{"compound": "the reaction Ir(CH2CHCH2)(CO)3* + O* → Ir(CH2CHCH)(CO)3* + OH* on Ir(100)", "method": "harmonic transition-state theory on optB88-vdW//rev-vdW-DF2", "remark": "the same calculation in rev-vdW-DF2 missed its lab check on barriers", "lg(k_f/s⁻¹) at 200 °C, site-normalised, unit coverages": 0.9, "lg(k_f/s⁻¹) at 300 °C, site-normalised, unit coverages": 3.1, "lg(k_f/s⁻¹) at 400 °C, site-normalised, unit coverages": 4.6, "log10 of the site-normalized backward rate constant in s⁻¹ at unit coverages, 300 °C": -1.1}